Computed values

Ba5Ag2Sn (space group Fmmm), neutral Ba vacancy (site 1 of 3), 32-atom cell, from the pure elements by LDA (remark: doubtful: it includes the strain energy of another functional's geometry) -> defect formation energy 1.6 eV
BaPt$_{2}$GeBi (space group P2$_{1}$/m), (0 1 0) surface, 9.3-Å-thick slab by PET-MAD-S 1.6 (machine-learned potential) -> γ$_{surf}$ 0.6 J/m^2
Ga$_{5}$In$_{2}$As$_{6}$Sb (space group R3m), neutral O at an interstitial site (O$_{\mathrm{i}}$), 42-site supercell by r²SCAN -> maximum host-atom displacement Δr$_{max}$ 0.470 Å
Ni$_{5}$Co$_{3}$ (space group P2/m) by r²SCAN -> net spin moment 1.1 μB/atom
Mg2ScZn (space group I4/mmm), (100) surface, 11.3 Å film by r²SCAN -> γ$_{surf}$ 1.2 J/m^2
Mg3Y4Ir (space group P4/mmm), Sc substituting for Y (14-fold site), 1 in 16 by GGA-PBEsol -> electronic density of states near the Fermi level (within about 0.4 eV) 0.834 states/eV per atom
Li2AlGaSe4 (space group Pc) by GGA-PBEsol -> density ρ 3.817 g/cm³, mean nearest-neighbour (NN) spacing 2.438 Å, cell parameter a 6.789 Å, lattice parameter b 8.314 Å, cell parameter along the c axis 6.791 Å, lattice angle β of the conventional cell 104.5 deg
BiIn$_{2}$Au$_{3}$ (space group Cmcm), (0 1 0) surface, 7.7-Å-thick slab by LDA -> work function 4.3 eV
TlRbCsSb (space group Imm2) by optB88-vdW (remark: doubtful: it includes the strain energy of another functional's geometry) -> E$_{f}$ -0.4 eV atom⁻¹
AlPtNi (space group Pnma) by PET-OMat-S (machine-learned potential) -> shear sound speed (polycrystalline) 2.330 km/s, elastic Debye temperature θ$_{D}$ 329.0 K
AlIn$_{2}$N$_{3}$ (space group P6$_{3}$mc), neutral Al-on-In antisite (Al$_{\mathrm{In}}$) (site 1 of 2), vs. pure elements, 48 atoms/cell by GGA-PBEsol -> defect formation energy -2.9 eV
MAX-phase GaTi$_{2}$N, Pb-on-Ti substitution (Pb$_{\mathrm{Ti}}$), doped with 25% lead by optB88-vdW -> electronic density of states near the Fermi level (within about 0.4 eV) 0.474 states/eV per atom